DFT results

| Crystal | System | Theory | Remark | Result |
|---|---|---|---|---|
| CH₂OH* → CHOH* + H* on W(110) | - | rev-vdW-DF2 | - | d_TS(C-H), breaking bond 1.58 Å; absolute value of the transition-state imaginary frequency, frozen slab 1018 cm⁻¹; net Bader charge on the adsorbate in the activated complex -0.82 e; ZPE difference between transition state and initial state -0.12 eV |
| H-covered Si(001)-2×1 with rebonded SB steps | reaction GeH4(g) + H* → GeH3* + H2(g) (exchange with a surface group; the molecule's Ge atom gives one of its own H atoms to the leaving group, and takes the surface's) at a surface Si atom that is rebonded to a step, 4.73 nm² cell | r2SCAN+rVV10 | - | d_Ge-Si (new bond, final state) 2.37 Å; d_Ge-H (new bond, final state) 1.53 Å |
| amorphous In-Ga-Zn oxide (In:Ga:Zn = 4:2:3) | O atom (bonded to 3 In; 3.99 Å from the defect) at interstitial H (charge +1; as a hydroxyl; nearest metals Zn at 2.4 Å, In at 2.5 Å, Zn at 2.6 Å, In at 2.7 Å and Ga at 3.0 Å) | DFT (r2SCAN) | such values missed their lab check; a learned potential made the glass | ¹⁷O QCC (C_Q) 4.77 MHz; η (EFG) 0.29 |
| a Ge dangling bond (backed by two Si and one Ge) near the interface of SiO2 on relaxed Si0.25Ge0.75(001) | 1.4 Å into the Si0.25Ge0.75 from interface 1, total charge +1, reaction: Ge-H + H in a bond of the channel → bare Ge + H2 | DFT (r2SCAN) | one path at one site in one model; the reactants have a lower arrangement; the same calculation in HSE06 missed its lab check | E_a (forward) 0.77 eV; energy difference between final and initial states, E_f − E_i -0.11 eV |
| gas-phase fragmentation of the MoO₂I₂⁻ anion to MoOI₂⁻ and atomic oxygen | - | ωB97M-V//ωB97X-D3(BJ) | not checked against measurements; unsure, as CCSD(T) disagrees | dissociation energy at 0 K 6.27 eV |
| O_ads on free-standing monolayer puckered SnS | - | hybrid DFT (HSE06) | one charge is never the lowest in HSE06 (negative U); such values missed their lab check | (+/0) thermodynamic transition level above the valence band edge 0.14 eV; (+/0) thermodynamic transition level below the conduction band edge 2.09 eV; vacuum-referenced (+1/0) charge transition level -5.07 eV; (0/−) thermodynamic transition level above the valence band edge 2.00 eV; (0/−) thermodynamic transition level below the conduction band edge 0.23 eV; vacuum-referenced (0/-1) charge transition level -3.21 eV |
| gas-phase dissociation GaMe2(NEtMe) → GaMe2 + NEtMe | - | r2SCAN-D4//ωB97X-D3(BJ) | not checked against measurements | 0 K bond dissociation energy 3.15 eV |
| half-monolayer (2×1) phase of O in triply coordinated sites on Mo(110) | Ga atom (in C4H10Ga; bonded to 2 C, and to 2 O of the surface) of reacted GaEt3 (split into C4H10Ga (on O) and C2H5 (on Mo)), surface concentration Γ = 0.89 nm⁻² | r2SCAN on r2SCAN+rVV10 geometries | other products may be lower | ground-state Bader charge of Ga 1.41 e; Bader charge of Ga with the core hole (hole charge included) 1.68 e; extra electrons in the adsorbate's Bader volumes with the core hole relative to the ground state (overestimate of charge transfer) 0.48 |
| wurtzite Al₀.₇₅Sc₀.₂₅N carrying Ca on the cation sublattice at 4.17% site occupancy and O on the anion sublattice at 4.17% site occupancy | fully relaxed Al₃₄Sc₁₂Ca₂N₄₆O₂ supercell, one special quasi-random structure | DFT-LDA | the same calculation in r2SCAN+rVV10 missed its lab check | electronic dielectric constant in the basal plane 5.15; ε_∞ parallel to c 5.40 |
| surface reaction HCOOH(ads) + Cl(ads) → HCOO(ads) + HCl(ads) on Ru(0001) | - | rev-vdW-DF2 | - | d_TS(O-H), breaking bond 1.56 Å; transition-state H–Cl distance for the bond being formed 1.38 Å; absolute value of the transition-state imaginary frequency, frozen slab 41 cm⁻¹; net Bader charge on the adsorbate in the activated complex -0.58 e; ZPE difference between transition state and initial state -0.10 eV |
| cubic In₂O₃ | (Oᵢ–W_In) defect complex, charge +1, on the In site with 6 O at 2.13 to 2.23 Å, atom: O with 1 W at 1.93 Å and 3 In at 2.27 to 2.40 Å, 1.9 Å from the defect | r2SCAN ΔSCF | such values missed their lab check | O 1s BE shift vs. pristine crystal 0.99 eV; O 1s initial-state CLS vs. defect-free bulk 1.07 eV; screening contribution to the O 1s binding-energy shift with respect to the pristine crystal -0.08 eV |
| the gas-phase reaction GeMe3(NH2) → GeMe3 + NH2 | - | ωB97M(2)//PBE0-D3(BJ) | not checked against measurements | DH_298 (bond dissociation enthalpy) 378.6 kJ/mol |
| aqueous cleavage of the Si-O bond of Si(OSi(OH)3)F2-OSi(OH)3 (a cluster model of SiO2) by H3PO4 | plus 3 explicit H2O, etchant conc. 1 M, proceeding associatively | LC-ωPBE-D3(BJ)/SMD//B3LYP-D4 | this method missed its lab check | overall free-energy barrier ΔG‡ (25 °C, largest climb from the reactants or any earlier minimum) 43.4 kJ/mol; log10 of the per-bond transition state theory rate in s⁻¹ at 25 °C in 1 M etchant 5.2 |
| gas-phase dissociative electron attachment e⁻ + SnF4(NMe3) → SnF3(NMe3) + F⁻ | - | PBE0-D3(BJ)//ωB97X-D3(BJ) | not checked against measurements | reaction threshold energy from thermochemistry at 0 K 1.42 eV |
| amorphous Si₃N₄ surface with 4.3 NH₂ nm⁻² and 4.3 NH nm⁻² | reaction [C5H7O2]* + Mo(NtBu)2(NMe2)2 → NMe2* + [C5H7O2]Mo(NtBu)2(NMe2) (Mo(NtBu)2(NMe2)2 = bis(tert-butylimido)bis(dimethylamido)molybdenum) at a full inhibitor layer of acetylacetone (enol) (bound by Hacac + NH2* → C5H7O2* + NH3; 3.4 per nm²), less one molecule per cell,, surface cell area 1.16 nm² | optB88-vdW//r2SCAN+rVV10 | not checked against measurements; crowded by its periodic images; from a constrained structure, not a true saddle; its edge-sharing tetrahedra may be unusually reactive; one patch of a glass that a learned potential made; the slab has a lower form | activation energy from the adsorbed state 4.45 eV |
| zinc-blende GeSi | C_Si, ordered cell, neutral defect | DFT (PBEsol) | - | isotropic on-site force constant of C 12.1 eV/Å² |